Computed values

aqueous cleavage of the Si-B bond of SiF3-BH3⁻ (a cluster model of boron-doped silicon) by water, +3 explicit H2O, pure H2O, associative / PBE0-D3(BJ)/SMD//B3LYP-D4 (remark: this method missed its lab check) / Δ‡G at 25 °C (greatest increase from the reactants or any preceding local minimum) 135.1 kJ/mol / decadic logarithm of the Eyring–Polanyi rate per bond in s⁻¹ at 25 °C in neat water -10.9